Calculated properties

| compound | system | functional | remark | result |
|---|---|---|---|---|
| an extra Rh atom in densified amorphous SiO2 | charge +1, Fermi level at mid-gap, mean over cells' lowest sites | r²SCAN | not checked against measurements; the glass is a bond-switching model | solution energy with respect to elemental bulk Rh 3.40 eV; formation energy with μ_Rh set to the energy of an isolated Rh atom -2.00 eV |
| bond scission of adsorbed CHCHCHCH that gives CHCHCH* and CH* on the Al-terminated (101̄1) surface of Ni₂Al₃ | - | rev-vdW-DF2 | this method missed its lab check | E_a from the adsorbed reactant 0.90 eV |